crystal	space group	system	functional	remark	result
ScPdIn2	-	thin film exposing the (001) face, about 11 Å thick (on the ordered crystal's own axes), with Al for the outermost In	HSE06	-	work function 4.09 eV
Zr3Mn2Zn(101) slab	P4/mmm, No. 123	12.1 Å film	GAM	doubtful: it includes the strain energy of another functional's geometry	surface energy 1.62 J/m2
Mg3PtAu2	P4/mmm	(110) surface, 11.2 Å film	r2SCAN	doubtful	density of states within about 0.2 eV of the Fermi level 0.329 states/eV per atom
Ca2MgS3(11-20) slab	P-3m1, No. 164	9.7 Å film	MS0	doubtful: it includes the strain energy of another functional's geometry	surface energy 0.94 J/m2